Computed values

LiLa2SbO6 (C2/m) | r²SCAN (remark: without LO-TO splitting) | highest optical phonon frequency at Γ 682 1/cm
intermetallic Li5Ir2 (P4/mbm) | r2SCAN+rVV10, from the Fermi surface | average plasma frequency 5.00 eV
tantalum tin hydride (Ta3SnH2) (R32) | r²SCAN | net magnetic moment μ 0.00 μ_B/atom
thallium chromium tin sulfide (TlCrSnS4) (Pm) | r2SCAN+rVV10 | electron density-of-states effective mass 0.69 m_e | electron effective mass in the lightest direction 0.43 m_e | heaviest principal electron mass 1.49 m_e | splitting between the lowest and next conduction bands at the conduction band minimum 1.22 eV | hole DOS mass 1.84 m_e | smallest principal effective mass of holes 0.51 m_e
SrRh2Ga2 (Fddd) | r²SCAN | −Re(ε)/Im(ε) at a wavelength of 800 nm 0.00 | optical reflectivity at a wavelength of 800 nm 56 % | visible light transmittance of a film 10 nm thick 29 % | 800 nm reflectivity contrast between light polarizations 23 points
K2CdSnS4 (C2) | r²SCAN | computed energy gap 2.41 eV [experimental value: K2CdSnS4 (monoclinic): band gap 2.2 eV]
Mg2NiGeO5 (Cm) | r²SCAN | V/N 9.9 A^3/atom
NaVO3 (R3m) | r²SCAN | volumetric mass density 3.73 g/cm3 | energy relative to competing phases 73 meV atom⁻¹ | atomization energy per atom 5.28 eV per atom [experimental value: NaVO3 (β, metamunirite, Pnma): density 2.877 g/cm³ (synthetic, specific gravity)]
UGeV2O10 (C2/c) | r²SCAN | high-frequency relative permittivity 5.29 | lowest optical phonon frequency at Γ 72 1/cm | maximum zone-center phonon frequency with LO-TO splitting 1039 1/cm | average frequency ω_avg of the polar lattice vibrations 205 1/cm
niobium vanadium oxide (NbVO5) (Cc) | r²SCAN | net magnetic moment μ 0.00 μ_B/atom
C4H2N2 (P-1) | HSE06+D3 | net magnetic moment μ 0.00 μ_B/atom
RbMnSe2 (I-4m2) | r²SCAN | formation energy from the elements -0.98 eV per atom
rock-salt HgTe | r2SCAN+rVV10 | formation energy from the elements -0.07 eV per atom [experimental value: HgTe (F-43m): formation enthalpy -33.9 kJ/mol (298 K)]
SrPbGeSe4 (Ama2) | HSE | E_g^HSE06 2.20 eV
LuSF (P2_13) | r²SCAN | computed energy gap 4.66 eV
K2RhInH6 (Fm-3m) | a calculation of effective masses (r2SCAN on HSE06's structure, without spin-orbit coupling) | average effective mass of holes 0.12 m_e | electron density-of-states effective mass 4.44 m_e | electron effective mass in the lightest direction 0.28 m_e | heaviest principal electron mass 0.28 m_e | splitting between the lowest and next conduction bands at the conduction band minimum 0.96 eV | hole DOS mass 0.38 m_e